Relaxed structures from a DFT study of La on Al's site in Ga3AlP4 (P-43m)

They can include metastable forms and reference structures, such as a clean host or a free molecule. Learned potentials proposed many of the starting structures, and made any amorphous part.

A periodic cell (Al5Ga18LaP24, charge +1, net moment 1 μB), relaxed in HSE06:
48
Lattice="-5.4595 -5.4595 5.4595 -5.4595 5.4595 5.4595 -5.4595 0 -10.9189" pbc="T T T"
P -6.853 1.32 -6.859
Ga -8.069 -2.686 -5.483
Al -5.461 0.003 -5.515
Ga -8.207 2.705 -5.48
La -10.993 -4.87 -5.36
P -4.14 1.368 -4.176
P -6.763 -1.333 -4.085
P -9.554 1.335 -4.108
P -9.144 -3.799 -3.69
Ga -2.845 -0.099 -2.867
Ga -5.462 2.705 -2.754
Ga -13.642 -0.081 -2.715
Ga -8.184 -0.004 -2.75
Ga -10.916 2.667 -2.72
Ga -10.928 -2.663 -2.609
P -4.092 -1.393 -1.36
P -12.271 1.301 -1.354
P -6.824 1.358 -1.393
P -9.561 4.049 -1.359
P -9.538 -1.306 -1.314
Al -5.454 0.012 -0.053
Ga -8.183 -2.726 -0.004
Ga -8.188 2.688 -0.008
Al -10.918 0.006 0.06
P -6.825 -1.319 1.314
P -6.822 4.044 1.348
P -12.284 -1.402 1.353
P -4.095 1.319 1.352
P -9.545 1.36 1.385
Ga -5.433 -2.688 2.614
Ga -2.761 -0.09 2.723
Ga -8.179 -0.005 2.733
Ga -10.909 2.711 2.741
Ga -5.449 2.701 2.732
Ga -13.528 -0.105 2.854
P -7.192 -3.831 3.693
P -4.127 -1.421 4.127
P -9.615 -1.324 4.065
P -6.813 1.337 4.093
P -4.102 4.05 4.091
P -12.235 1.371 4.159
Ga -8.308 -2.678 5.442
Al -10.928 -0.009 5.501
Al -5.466 -0.018 5.464
Ga -8.196 2.672 5.453
P -6.805 -1.427 6.794
P -9.534 1.305 6.837
P -6.872 3.965 6.871

A periodic cell (Al5Ga18LaP24), relaxed in HSE06:
48
Lattice="-5.4595 -5.4595 5.4595 -5.4595 5.4595 5.4595 -5.4595 0 -10.9189" pbc="T T T"
P -6.79 1.319 -6.862
Al -5.428 0.007 -5.496
Ga -8.135 2.655 -5.467
La -10.926 -5.367 -5.435
Ga -8.113 -2.652 -5.449
P -6.76 -1.307 -4.09
P -9.555 1.353 -4.097
P -9.301 -3.847 -3.842
Ga -13.603 -0.026 -2.757
Ga -2.797 -0.002 -2.81
Ga -10.907 -2.651 -2.658
Ga -5.453 -2.724 -2.725
Ga -8.187 0.002 -2.737
Ga -10.921 2.65 -2.667
P -4.084 -1.372 -1.374
P -6.825 1.375 -1.387
P -9.546 4.074 -1.369
P -6.79 -4.068 -1.312
P -9.553 -1.294 -1.31
P -12.295 1.317 -1.304
Al -5.457 0.01 -0.064
Ga -8.189 -2.703 -0.002
Ga -8.191 2.712 -0.004
Al -10.924 0.008 0.064
P -9.586 -4.067 1.31
P -6.827 -1.295 1.307
P -4.085 1.32 1.304
P -12.297 -1.374 1.37
P -9.555 1.375 1.382
P -6.837 4.073 1.361
Ga -10.927 -2.725 2.72
Ga -5.472 -2.653 2.653
Ga -8.194 0.002 2.731
Ga -5.461 2.655 2.664
Ga -13.58 0 2.807
Ga -2.782 -0.029 2.755
P -7.062 -3.86 3.843
P -3.929 3.876 3.92
P -4.125 -1.372 4.123
P -9.616 -1.311 4.087
P -6.825 1.352 4.091
Ga -8.261 -2.659 5.44
Al -10.949 0.003 5.494
Al -5.463 0.002 5.459
Ga -8.25 2.652 5.457
P -6.799 -1.373 6.795
P -9.59 1.319 6.856
P -7.009 3.858 7.007

A periodic cell (Al5Ga18LaP24, charge -1, net moment 1 μB), relaxed in HSE06:
48
Lattice="-5.4595 -5.4595 5.4595 -5.4595 5.4595 5.4595 -5.4595 0 -10.9189" pbc="T T T"
La -5.631 0.219 -10.595
P -6.856 1.364 -6.868
Ga -8.128 -2.643 -5.462
Al -5.477 0.045 -5.509
Ga -8.242 2.742 -5.495
P -6.783 -1.283 -4.099
P -9.582 1.367 -4.096
P -9.251 -3.779 -3.777
Ga -2.825 -0.001 -2.827
Ga -5.486 -2.7 -2.719
Ga -8.211 0.011 -2.743
Ga -5.487 2.739 -2.746
Ga -10.922 -2.61 -2.638
Ga -10.946 2.63 -2.646
P -4.113 -1.35 -1.367
P -6.853 1.392 -1.388
P -9.592 4.099 -1.371
P -6.797 -4.072 -1.304
P -9.568 -1.265 -1.29
P -12.319 1.291 -1.285
Al -5.486 0.04 -0.054
Ga -8.199 -2.697 -0.006
Ga -8.228 2.729 -0.013
Al -10.948 0.011 0.096
P -9.608 -4.057 1.301
P -6.846 -1.286 1.309
P -4.103 1.34 1.324
P -12.33 -1.379 1.374
P -9.58 1.397 1.397
P -6.868 4.07 1.355
Ga -5.49 -2.663 2.646
Ga -8.212 0.018 2.729
Ga -5.479 2.693 2.693
Ga -13.591 -0.011 2.812
Ga -2.846 -0.036 2.792
P -7.028 -3.923 3.828
P -4.126 4.049 4.028
P -9.625 -1.318 4.083
P -6.84 1.359 4.095
P -4.188 -1.374 4.158
Ga -8.257 -2.698 5.402
Ga -8.285 2.645 5.442
Al -10.968 -0.005 5.498
Al -5.513 0.008 5.498
P -6.854 -1.383 6.819
P -9.616 1.318 6.849
P -7.1 3.791 7.082
Ga -8.214 -0.026 8.198

A periodic cell (Al5Ga18LaP24, charge +1, net moment 1 μB), relaxed in HSE06:
48
Lattice="-5.4595 -5.4595 5.4595 -5.4595 5.4595 5.4595 -5.4595 0 -10.9189" pbc="T T T"
P -6.807 1.305 -6.852
Ga -8.104 -2.588 -5.476
Al -5.415 0.025 -5.466
Ga -8.157 2.625 -5.454
P -6.776 -1.285 -4.074
P -9.592 1.355 -4.092
P -9.224 -3.666 -3.672
Ga -2.763 0.002 -2.761
Ga -5.463 -2.721 -2.729
Ga -8.213 0.022 -2.723
Ga -10.98 2.711 -2.73
Ga -5.495 2.736 -2.742
Ga -11.004 -2.594 -2.609
P -4.096 -1.378 -1.39
P -6.843 1.376 -1.381
P -9.589 4.072 -1.37
P -6.8 -4.061 -1.31
P -9.574 -1.278 -1.296
P -12.339 1.337 -1.337
Al -5.478 -0.026 -0.072
Ga -8.207 -2.697 0.011
Al -10.948 0.046 0.05
La -15.816 0.106 -0.031
Ga -8.214 2.718 -0.014
P -12.337 -1.35 1.343
P -6.839 -1.322 1.336
P -4.106 1.298 1.273
P -6.86 4.095 1.333
P -9.566 -4.06 1.352
P -9.573 1.384 1.378
Ga -5.552 2.603 2.586
Ga -5.507 -2.7 2.688
Ga -8.22 -0.005 2.721
Ga -2.742 -0.027 2.673
Ga -13.59 -0.028 2.846
P -3.858 3.728 3.733
P -6.917 -4.028 4.008
P -4.106 -1.361 4.067
P -9.602 -1.347 4.072
P -6.852 1.345 4.079
Ga -8.245 -2.722 5.413
Al -5.447 0.013 5.412
Ga -8.206 2.719 5.444
Al -10.924 -0.007 5.474
P -6.799 -1.375 6.743
P -9.579 1.365 6.82
P -6.852 4.043 6.816
Ga -8.14 -0.004 8.075

A periodic cell (Al5Ga18LaP24, charge +2), relaxed in HSE06:
48
Lattice="-5.4595 -5.4595 5.4595 -5.4595 5.4595 5.4595 -5.4595 0 -10.9189" pbc="T T T"
P -6.825 1.301 -6.842
Ga -8.127 -2.571 -5.485
Al -5.425 0.022 -5.435
Ga -8.173 2.604 -5.435
P -6.802 -1.293 -4.051
P -9.623 1.358 -4.074
P -9.241 -3.63 -3.639
Ga -5.46 -2.715 -2.721
Ga -8.225 0.032 -2.711
Ga -2.734 0.015 -2.713
Ga -11.02 2.727 -2.73
Ga -5.505 2.725 -2.727
Ga -11.047 -2.583 -2.589
P -4.099 -1.366 -1.38
P -6.859 1.38 -1.364
P -9.62 4.075 -1.363
P -6.809 -4.045 -1.305
P -9.57 -1.285 -1.286
P -12.363 1.336 -1.329
Al -5.497 -0.033 -0.054
Ga -8.218 -2.706 0.039
Ga -8.236 2.718 -0.008
La -15.632 0.008 0.051
Al -10.968 0.038 0.054
P -4.098 1.296 1.274
P -6.883 4.101 1.334
P -9.567 -4.071 1.387
P -12.368 -1.348 1.351
P -6.849 -1.337 1.359
P -9.588 1.377 1.378
Ga -5.612 2.58 2.562
Ga -5.529 -2.723 2.719
Ga -8.236 -0.013 2.721
Ga -2.751 -0.032 2.675
Ga -13.601 -0.028 2.878
P -3.859 3.68 3.674
P -6.817 -4.11 4.098
P -9.596 -1.366 4.075
P -4.13 -1.357 4.073
P -6.875 1.339 4.088
Ga -8.221 -2.759 5.394
Al -5.47 0.02 5.423
Ga -8.221 2.728 5.444
Al -10.932 -0.03 5.468
P -6.834 -1.383 6.76
P -9.611 1.378 6.804
P -6.855 4.067 6.791
Ga -8.174 0.037 8.066

A periodic cell (Al5Ga18LaP24, charge -2), relaxed in HSE06:
48
Lattice="-5.4595 -5.4595 5.4595 -5.4595 5.4595 5.4595 -5.4595 0 -10.9189" pbc="T T T"
P -9.547 -1.405 -6.825
P -6.833 1.276 -6.849
La -10.272 -4.734 -6.096
Al -5.453 -0.012 -5.516
Ga -8.136 2.632 -5.432
Ga -8.107 -2.658 -5.318
P -12.123 4.252 -4.252
P -4.158 1.366 -4.171
P -9.597 1.366 -4.083
P -6.763 -1.292 -4.036
P -9.32 -3.941 -3.704
Ga -13.539 -0.168 -2.8
Ga -2.859 -0.043 -2.802
Ga -10.998 2.8 -2.784
Ga -8.236 0.029 -2.719
Ga -5.458 2.706 -2.737
Ga -10.928 -2.694 -2.615
P -12.327 1.351 -1.357
P -6.835 1.371 -1.384
P -6.776 -4.095 -1.251
P -4.108 -1.422 -1.348
P -9.58 -1.296 -1.298
P -9.565 4.014 -1.336
Al -5.464 -0.004 -0.064
Ga -8.225 -2.74 -0.006
Al -10.96 0.043 0.038
Ga -8.192 2.675 0.023
P -6.879 -1.284 1.305
P -4.117 1.28 1.324
P -12.295 -1.379 1.376
P -9.577 1.368 1.4
P -6.834 4.076 1.375
Ga -5.587 -2.644 2.648
Ga -2.688 -0.109 2.642
Ga -5.495 2.629 2.678
Ga -8.22 0.017 2.776
Ga -10.939 2.684 2.775
Ga -13.574 -0.057 2.889
P -7.191 -3.924 3.862
P -3.929 3.798 3.925
P -9.634 -1.315 4.109
P -6.851 1.36 4.133
Al -5.421 -0.011 5.413
Ga -8.305 -2.687 5.462
Ga -8.133 2.803 5.546
Al -10.894 0.034 5.556
P -6.736 -1.425 6.735
P -9.523 1.351 6.912

A periodic cell (Al5Ga18LaP24, charge +1, net moment 1 μB), relaxed in DD-RSH-CAM:
48
Lattice="-5.4595 -5.4595 5.4595 -5.4595 5.4595 5.4595 -5.4595 0 -10.9189" pbc="T T T"
P -6.855 1.316 -6.86
Ga -8.066 -2.687 -5.485
Al -5.462 0.004 -5.518
Ga -8.209 2.704 -5.482
La -10.996 -4.858 -5.358
P -4.143 1.365 -4.182
P -6.758 -1.329 -4.089
P -9.556 1.331 -4.112
P -9.139 -3.795 -3.684
Ga -2.847 -0.103 -2.87
Ga -8.184 -0.005 -2.751
Ga -5.46 2.704 -2.756
Ga -13.64 -0.086 -2.713
Ga -10.915 2.665 -2.721
Ga -10.928 -2.661 -2.605
P -4.094 -1.391 -1.354
P -12.267 1.295 -1.352
P -6.822 1.356 -1.392
P -9.567 4.05 -1.356
P -9.54 -1.299 -1.309
Al -5.454 0.014 -0.054
Ga -8.182 -2.724 -0.004
Ga -8.188 2.688 -0.008
Al -10.918 0.008 0.063
P -12.281 -1.401 1.347
P -6.82 -1.314 1.31
P -6.817 4.044 1.345
P -4.097 1.315 1.351
P -9.547 1.359 1.385
Ga -5.429 -2.688 2.611
Ga -2.763 -0.095 2.724
Ga -8.178 -0.006 2.734
Ga -10.91 2.711 2.742
Ga -5.448 2.7 2.733
Ga -13.527 -0.109 2.856
P -7.198 -3.826 3.686
P -4.131 -1.422 4.133
P -9.621 -1.319 4.067
P -6.809 1.333 4.096
P -4.111 4.058 4.1
P -12.232 1.368 4.163
Ga -8.312 -2.677 5.442
Al -10.928 -0.008 5.503
Al -5.467 -0.02 5.465
Ga -8.195 2.67 5.452
P -6.802 -1.428 6.791
P -9.532 1.299 6.836
P -6.865 3.969 6.866

A periodic cell (Al5Ga18LaP24), relaxed in DD-RSH-CAM with forces of up to 0.18 eV/Å left:
48
Lattice="-5.4595 -5.4595 5.4595 -5.4595 5.4595 5.4595 -5.4595 0 -10.9189" pbc="T T T"
P -6.787 1.314 -6.864
Al -5.426 0.007 -5.499
Ga -8.131 2.651 -5.468
La -10.928 -5.365 -5.436
Ga -8.108 -2.647 -5.449
P -6.754 -1.301 -4.092
P -9.558 1.352 -4.1
P -9.294 -3.838 -3.835
Ga -13.6 -0.027 -2.758
Ga -2.801 -0.003 -2.813
Ga -5.453 -2.724 -2.725
Ga -10.908 -2.647 -2.654
Ga -8.188 0.002 -2.738
Ga -10.921 2.645 -2.662
P -4.085 -1.37 -1.371
P -6.823 1.373 -1.386
P -9.547 4.076 -1.369
P -6.784 -4.069 -1.306
P -9.555 -1.288 -1.305
P -12.294 1.312 -1.298
Al -5.456 0.01 -0.068
Ga -8.189 -2.702 -0.002
Ga -8.192 2.712 -0.004
Al -10.925 0.008 0.069
P -9.589 -4.068 1.306
P -6.825 -1.288 1.301
P -4.085 1.315 1.298
P -12.298 -1.373 1.369
P -9.557 1.373 1.381
P -6.836 4.074 1.36
Ga -5.471 -2.648 2.649
Ga -10.927 -2.725 2.72
Ga -8.193 0.001 2.732
Ga -5.461 2.651 2.66
Ga -13.576 0.001 2.81
Ga -2.786 -0.03 2.757
P -7.071 -3.852 3.833
P -3.926 3.87 3.916
P -4.13 -1.372 4.127
P -9.622 -1.306 4.088
P -6.822 1.351 4.094
Ga -8.265 -2.654 5.44
Al -10.95 0.002 5.497
Al -5.463 0.004 5.459
Ga -8.254 2.647 5.457
P -6.795 -1.373 6.79
P -9.593 1.313 6.859
P -7.014 3.851 7.012

A periodic cell (Al5Ga18LaP24, charge -1, net moment 1 μB), relaxed in DD-RSH-CAM:
48
Lattice="-5.4595 -5.4595 5.4595 -5.4595 5.4595 5.4595 -5.4595 0 -10.9189" pbc="T T T"
La -5.643 0.23 -10.578
P -6.856 1.361 -6.87
Ga -8.125 -2.64 -5.468
Al -5.479 0.048 -5.512
Ga -8.244 2.745 -5.5
P -6.778 -1.28 -4.103
P -9.583 1.365 -4.102
P -9.244 -3.773 -3.775
Ga -2.825 -0.001 -2.829
Ga -5.488 -2.702 -2.718
Ga -8.211 0.01 -2.745
Ga -5.486 2.736 -2.746
Ga -10.921 -2.606 -2.635
Ga -10.942 2.628 -2.646
P -4.115 -1.346 -1.364
P -6.851 1.389 -1.386
P -9.596 4.101 -1.368
P -6.794 -4.077 -1.299
P -9.569 -1.26 -1.284
P -12.313 1.285 -1.282
Al -5.485 0.043 -0.055
Ga -8.197 -2.698 -0.006
Ga -8.23 2.725 -0.013
Al -10.948 0.009 0.1
P -9.61 -4.06 1.296
P -6.842 -1.28 1.304
P -4.102 1.339 1.32
P -12.329 -1.381 1.371
P -9.584 1.395 1.398
P -6.867 4.07 1.351
Ga -5.486 -2.661 2.64
Ga -8.21 0.018 2.73
Ga -5.477 2.695 2.691
Ga -13.59 -0.013 2.811
Ga -2.849 -0.04 2.791
P -7.022 -3.925 3.825
P -4.142 4.059 4.04
P -9.629 -1.314 4.085
P -6.833 1.355 4.096
P -4.194 -1.371 4.163
Ga -8.256 -2.696 5.397
Ga -8.286 2.643 5.437
Al -10.967 -0.006 5.501
Al -5.515 0.007 5.501
P -6.855 -1.381 6.818
P -9.614 1.312 6.846
P -7.103 3.784 7.083
Ga -8.216 -0.03 8.203

A periodic cell (Al5Ga18LaP24, charge +1, net moment 1 μB), relaxed in DD-RSH-CAM with forces of up to 0.13 eV/Å left:
48
Lattice="-5.4595 -5.4595 5.4595 -5.4595 5.4595 5.4595 -5.4595 0 -10.9189" pbc="T T T"
P -6.802 1.297 -6.853
Ga -8.101 -2.583 -5.474
Al -5.412 0.024 -5.468
Ga -8.153 2.618 -5.455
P -6.769 -1.277 -4.074
P -9.597 1.355 -4.093
P -9.216 -3.656 -3.66
Ga -2.766 0.001 -2.762
Ga -5.463 -2.722 -2.729
Ga -8.215 0.022 -2.724
Ga -10.985 2.707 -2.726
Ga -5.498 2.738 -2.744
Ga -11.005 -2.588 -2.603
P -4.097 -1.377 -1.388
P -6.841 1.374 -1.38
P -9.593 4.072 -1.371
P -6.794 -4.061 -1.303
P -9.577 -1.269 -1.287
P -12.343 1.332 -1.332
Al -5.48 -0.027 -0.077
Ga -8.208 -2.696 0.01
La -15.811 0.11 -0.033
Ga -8.214 2.718 -0.015
Al -10.952 0.048 0.054
P -12.341 -1.347 1.339
P -6.838 -1.317 1.331
P -4.108 1.29 1.266
P -6.859 4.098 1.331
P -9.57 -4.06 1.35
P -9.574 1.382 1.376
Ga -5.555 2.596 2.579
Ga -5.509 -2.698 2.686
Ga -8.22 -0.005 2.721
Ga -2.743 -0.029 2.673
Ga -13.587 -0.027 2.851
P -3.852 3.716 3.723
P -6.919 -4.029 4.008
P -4.108 -1.362 4.069
P -9.608 -1.343 4.074
P -6.85 1.343 4.083
Ga -8.248 -2.719 5.414
Al -5.444 0.014 5.411
Ga -8.208 2.717 5.445
Al -10.923 -0.007 5.478
P -6.792 -1.375 6.735
P -9.583 1.362 6.822
P -6.848 4.046 6.811
Ga -8.136 -0.007 8.071

A periodic cell (Al5Ga18LaP24, charge +2), relaxed in DD-RSH-CAM:
48
Lattice="-5.4595 -5.4595 5.4595 -5.4595 5.4595 5.4595 -5.4595 0 -10.9189" pbc="T T T"
P -6.821 1.292 -6.839
Ga -8.126 -2.566 -5.485
Al -5.422 0.023 -5.433
Ga -8.174 2.597 -5.434
P -6.798 -1.287 -4.052
P -9.631 1.355 -4.073
P -9.235 -3.622 -3.629
Ga -5.462 -2.714 -2.721
Ga -8.228 0.033 -2.709
Ga -2.731 0.016 -2.71
Ga -11.027 2.726 -2.728
Ga -5.509 2.728 -2.73
Ga -11.052 -2.58 -2.584
P -4.102 -1.363 -1.379
P -6.857 1.378 -1.361
P -9.627 4.075 -1.36
P -6.804 -4.046 -1.298
P -9.576 -1.28 -1.28
P -12.367 1.331 -1.325
Al -5.498 -0.035 -0.056
Ga -8.219 -2.704 0.04
Ga -8.238 2.718 -0.009
La -15.611 0.007 0.052
Al -10.972 0.04 0.056
P -12.372 -1.344 1.346
P -4.102 1.292 1.268
P -6.883 4.107 1.33
P -9.568 -4.072 1.387
P -6.846 -1.333 1.357
P -9.592 1.375 1.376
Ga -5.618 2.576 2.557
Ga -5.531 -2.724 2.721
Ga -8.237 -0.013 2.722
Ga -2.749 -0.032 2.67
Ga -13.6 -0.03 2.884
P -3.856 3.671 3.666
P -6.806 -4.12 4.108
P -9.6 -1.365 4.077
P -4.132 -1.353 4.072
P -6.874 1.335 4.093
Ga -8.22 -2.762 5.392
Al -5.468 0.021 5.421
Ga -8.221 2.73 5.444
Al -10.93 -0.031 5.468
P -6.83 -1.381 6.751
P -9.615 1.378 6.801
P -6.845 4.076 6.78
Ga -8.173 0.036 8.06

A periodic cell (Al5Ga18LaP24, charge -2), relaxed in DD-RSH-CAM:
48
Lattice="-5.4595 -5.4595 5.4595 -5.4595 5.4595 5.4595 -5.4595 0 -10.9189" pbc="T T T"
P -9.547 -1.415 -6.824
P -6.835 1.269 -6.847
La -10.275 -4.742 -6.093
Al -5.449 -0.011 -5.519
Ga -8.134 2.629 -5.427
Ga -8.102 -2.655 -5.311
P -12.107 4.261 -4.266
P -4.156 1.362 -4.174
P -9.605 1.363 -4.087
P -6.755 -1.281 -4.035
P -9.324 -3.94 -3.703
Ga -13.535 -0.175 -2.802
Ga -2.858 -0.045 -2.8
Ga -11.003 2.803 -2.786
Ga -8.24 0.03 -2.72
Ga -5.456 2.706 -2.74
Ga -10.934 -2.693 -2.61
P -12.331 1.352 -1.355
P -6.832 1.369 -1.386
P -4.109 -1.422 -1.345
P -9.587 -1.29 -1.295
P -9.568 4.013 -1.335
P -6.775 -4.099 -1.247
Al -5.463 -0.001 -0.07
Ga -8.227 -2.738 -0.008
Al -10.962 0.05 0.038
Ga -8.189 2.674 0.024
P -6.879 -1.273 1.298
P -4.123 1.274 1.324
P -12.291 -1.373 1.371
P -9.58 1.367 1.398
P -6.829 4.082 1.372
Ga -5.592 -2.64 2.643
Ga -2.687 -0.12 2.637
Ga -5.5 2.626 2.678
Ga -8.222 0.018 2.778
Ga -10.941 2.683 2.776
Ga -13.573 -0.059 2.889
P -7.191 -3.921 3.865
P -3.93 3.793 3.927
P -9.639 -1.311 4.114
P -6.85 1.357 4.14
Al -5.417 -0.015 5.407
Ga -8.31 -2.686 5.467
Al -10.891 0.039 5.559
Ga -8.131 2.806 5.552
P -6.728 -1.428 6.727
P -9.523 1.351 6.918
